* Fe2NiAl3 in P4/mmm, Pb substituting for Al (next to 6 Al and 8 Fe), 1 in 12: r²SCAN density of states within about 0.4 eV of the Fermi energy 0.626 states/eV per atom, degree of spin polarisation around EF -43.00 %, largest on-site spin moment 0.395 μB
* monoclinic In3GaAl4As8 in No. 6: rSCAN calculated bandgap energy 1.02 eV
* monoclinic In2GaP2As in No. 8, neutral P antisite on the As site, 36-atom cell, from the pure elements: r2SCAN+D3(BJ)-ATM E_f -0.05 eV
* trigonal BaCu2GeS4 in No. 152, neutral Cu vacancy, 24-atom cell, from the pure elements: rev-vdW-DF2 (remark: doubtful: it includes the strain energy of another functional's geometry) E_f 0.86 eV
* monoclinic RuCuAl6 in No. 10, neutral Ru vacancy, 32-atom cell, from the pure elements: HSE (remark: doubtful: it includes the strain energy of another functional's geometry) E_f 2.31 eV
* cubic MgRuCoSi in No. 216, (110) facet, 8.2 Å film: GGA-PBEsol density of states within about 0.2 eV of the Fermi energy 1.025 states/eV per atom
* rhombohedral GaTe in No. 166, two-dimensional (2D) nanosheet, 3 layers: r2SCAN+D3(BJ) electron affinity (EA) 4.00 eV
* Sc2Zr3Zn2 in R3m, neutral Zn vacancy (next to 4 Sc, 3 Zn and 4 Zr), 28-atom cell, from the pure elements: GGA-PBEsol E_f 1.82 eV